We ran r2SCAN on an In atom (bonded to 6 O at 2.16 to 2.25 Å) in amorphous oxide of In and Zn in the atomic ratio 1:1 (melt-quench model no. 3, without defects) (remark: such values missed their lab check, which had only other elements; a learned potential made the glass) and found that its ¹¹⁵In quadrupolar coupling constant C_Q is 122 MHz and its EFG asymmetry parameter η is 0.68.

When a defect pair of a Si vacancy and an interstitial Cl atom (V_Si–Cl_i) in silicon (Si) (lowest-energy configuration for each charge state) is calculated with r2SCAN, the min eig(Pij), elastic dipole tensor, q = +2, EF − E_VBM = 0 (positive for expansion) is 4.6 eV, the middle eigenvalue of the elastic dipole tensor, charge state +2, EF at the valence band maximum (positive for lattice expansion) is 7.6 eV and the highest elastic dipole principal value for the defect with charge +2, Fermi level at the top of the valence band (expansion positive) is 8.3 eV.